Computed values

Compound & System & Functional & Remark & Result \\
\hline
amorphous-phase LaAlO$_3$ & reaction La-O + CH3OH → La-OCH3 + H-O of one molecule with one La-O bond, at one 2.64 Å bond picked as typical, with the attacked La bonded to 7 O, and the leaving O to 2 Al and 1 La at angles of 92° and 113° to the bond & rev-vdW-DF2 on r2SCAN+rVV10 geometries & the same calculation in r2SCAN+rVV10 missed its lab check on reaction energies; a learned potential made the glass; other bonds change too; the search is unsure in glasses with a metal; the attacked bond doesn't fully break & product-state energy with the free molecule plus empty glass as the zero of energy (negative = more stable) 2.22 eV \\
clean Co(0001) surface & band of the S-C stretch of CH2 bonded to C and S (one mode per cell) at the reacting site after the step EtSH → SEt* + H* (EtSH dissociates at a bond to H), 0.8 nm² cell & rev-vdW-DF2 & such values missed their lab check in r2SCAN+rVV10; the product may have lower forms & wave number (harmonic) 584 cm-1 \\
amorphous ternary oxide containing indium and zinc in a mole ratio of 2 to 1 & In atom (bonded to 4 O and 1 H; to 5 O without the defect; 1.85 Å from the defect) at interstitial H (charge -1; as H on metal; nearest metals Zn at 1.7 Å, In at 1.9 Å, Zn at 2.8 Å, Zn at 3.0 Å and Zn at 3.4 Å) & r2SCAN & not checked against measurements; a learned potential made the glass; usually not the lowest form at this charge; includes a lasting rearrangement of the glass; without the cell's charged background, about 0.2 eV higher per unit of positive charge; with the core hole its sign may differ & initial-state contribution to the In 1s binding energy shift from the average over In atoms in the defect-free film 0.37 eV; In 1s BE shift (initial state only, same atom, defective minus pristine) 0.28 eV \\
Ru_6 cluster on the clean GaN(10$\bar{1}$0) surface & lowest form found, unreacted with the surface & HSE06+D3(BJ)//r2SCAN+rVV10 & the same calculation in r2SCAN+rVV10 missed its lab check; the intact adatom is only metastable; a larger cell may hold a lower, longer shape; the program warned about an electronic state; the flat form isn't level & E$_b$ = [n E$_{adatom}$/slab − E$_{cluster}$/slab − (n − 1) E$_{slab}$]/n 1.42 eV \\